Computed values

With r2SCAN, we obtain for Ru (Fm-3m, #225) (compression ∥ [110], all other σij = 0) a stiffness of the softest long-wavelength acoustic wave (at 4% compressive strain) of 118.0 GPa and a stiffness of the softest long-wavelength acoustic wave (at 6% compressive strain) of 118.4 GPa. With r2SCAN, we obtain for Al2Pt (Fm-3m, #225) (cubic fluorite phase, [211] tensile loading, zero lateral and shear stresses) (remark: past the first instability in r2SCAN) a stiffness of the softest long-wavelength acoustic wave (at 7.5% tensile strain) of 7.9 GPa. With r2SCAN, we obtain for Mo2C (Pbcn, #60) (ζ-Fe2N-type structure (a < c < b), uniaxial tension along [100], other stresses relaxed) a stiffness of the softest long-wavelength acoustic wave (at 12.5% tensile strain) of 32.3 GPa. Calculations on TaN (P-6m2) (WC-type structure, in compression along [0001], other stresses relaxed) with r2SCAN (remark: past the first instability in r2SCAN) yield a stiffness of the softest long-wavelength acoustic wave (at 20% compressive strain) of 19.1 GPa.